First-principles data

Calculations on Al2 Cl2 S1 Se1 [Pm] with PBEsol+D3(BJ) yield an enthalpy of formation of -1.24 eV/atom.
With DFT-r2SCAN, we obtain for Cd1 Pb2 S4 Sn1 [I4/mmm] an enthalpy of formation of -0.59 eV/atom.
Calculations on Co1 Fe14 Pt1 [I4/mmm] with SCAN+rVV10 (remark: doubtful: it includes the strain energy of another functional's geometry) yield an enthalpy of formation of -0.13 eV/atom.
With DFT-r2SCAN, we obtain for Al2 Ba1 O6 Ti1 [R3] (R3 ordering, 33% unlike pairs) an enthalpy of formation of -3.26 eV/atom.
Calculations on Nd2 S2 Te1 [I4/mmm] with PET-OMat-S (machine-learned potential) yield an enthalpy of formation of -1.65 eV/atom.
With SevenNet-l3i5 (machine-learned potential), we obtain for Ba2 Cd2 O1 Sb2 [I4/mmm] an enthalpy of formation of -0.93 eV/atom.
With PET-OMat-S (machine-learned potential), we obtain for W5Mo7 [P2/m] an enthalpy of formation of -0.01 eV/atom.
With DFT-HSE06, we obtain for MgHg3STe3 [R3m] (remark: doubtful: it includes the strain energy of another functional's geometry) an enthalpy of formation of -0.42 eV/atom.
Calculations on Be1 Ge1 P4 Sn1 Zn1 [Ama2] with DFT-HSE06 yield an enthalpy of formation of -0.23 eV/atom.
Calculations on Ca1 In1 Sn4 [Immm] with RPA@r2SCAN yield an enthalpy of formation of -0.20 eV/atom.
Calculations on P1 Pd1 Y1 [P-6m2] with PET-OMat-S (machine-learned potential) yield an enthalpy of formation of -1.27 eV/atom.
Calculations on Cd7 S3 Se1 Te3 [R3m] with DFT-r2SCAN yield an enthalpy of formation of -0.53 eV/atom.
Calculations on Ni2 Ta1 W5 [P-4m2] with DFT-PBEsol yield an enthalpy of formation of 0.10 eV/atom.
Calculations on Al3 B1 N5 Sc1 [R3m] with PET-OMAD-S (machine-learned potential) yield an enthalpy of formation of -1.22 eV/atom.
With PET-OMat-S (machine-learned potential), we obtain for Al4 Ge2 Pt1 Sc2 [I4/mmm] an enthalpy of formation of -0.66 eV/atom.
With DFT-r2SCAN, we obtain for C1 Si2 V2 Y2 [C2/m] an enthalpy of formation of -0.73 eV/atom.
With AM05, we obtain for Ga1 Pd1 V6 [Pm-3] (remark: doubtful: it includes the strain energy of another functional's geometry) an enthalpy of formation of -0.19 eV/atom.
Calculations on Br1 F3 Ta1 [C2/m] with r2SCAN+D3(BJ) yield an enthalpy of formation of -2.77 eV/atom.
With PET-MAD-S 1.6 (machine-learned potential), we obtain for La2Pd2Cu [C2/m] an enthalpy of formation of -0.67 eV/atom.
With DFT-r2SCAN, we obtain for TlRhSe2 [R-3m] an enthalpy of formation of -0.47 eV/atom.
With DFT-PBEsol, we obtain for Cu1 In1 O1 Te1 [P4/nmm] an enthalpy of formation of -0.61 eV/atom.
With PET-MAD-S 1.6 (machine-learned potential), we obtain for Cd2 Se1 Te1 [P4/nmm] (remark: doubtful: it includes the strain energy of another functional's geometry) an enthalpy of formation of -0.52 eV/atom.
With DFT-HSE06, we obtain for Pb4 S1 Se2 Sn1 Te2 [C2/m] (remark: doubtful: it includes the strain energy of another functional's geometry) an enthalpy of formation of -0.47 eV/atom.
With DFT-r2SCAN, we obtain for Al4AsSb3 [Pc] an enthalpy of formation of -0.33 eV/atom.
With MACE-MPA-0 (machine-learned potential), we obtain for triclinic NbS₃ (remark: doubtful: it includes the strain energy of another functional's geometry) an enthalpy of formation of -0.76 eV/atom.
Calculations on B2 Ca1 S4 [I4/m] with DFT-PBEsol yield an enthalpy of formation of -0.91 eV/atom.
Calculations on Au1 Cl1 S2 [C222₁] with r2SCAN+D3(BJ) yield an enthalpy of formation of -0.25 eV/atom.
Calculations on MgV2ZrO6 [R3] (spins ferromagnetic) with DFT-PBEsol yield an enthalpy of formation of -2.74 eV/atom.
Calculations on As3 Pb2 Sb3 Sn1 Zn3 [Cm] with PET-MAD-S 1.6 (machine-learned potential) yield an enthalpy of formation of -0.08 eV/atom.
With DFT-HSE06, we obtain for As1 Hg1 P1 [R3m] (remark: doubtful: it includes the strain energy of another functional's geometry) an enthalpy of formation of 0.06 eV/atom.
Calculations on CdSeO4 [Pmn21] with DFT (LDA) (remark: doubtful: it includes the strain energy of another functional's geometry) yield an enthalpy of formation of -1.06 eV/atom. Measurements on CdSeO4 (phase not stated) find a formation enthalpy of -151.3 kcal/mol (298 K).
With r2SCAN-L, we obtain for CdGa2PbAs4 [I-42m] an enthalpy of formation of -0.20 eV/atom.